At the HISS level, Ba2LaRuO6 (space group R-3, no. 148) (-1.5% biaxial strain in the (0001) plane) (remark: not the ground state) shows a lowest optical phonon at the zone centre (negative if imaginary) of -53.22 cm⁻¹.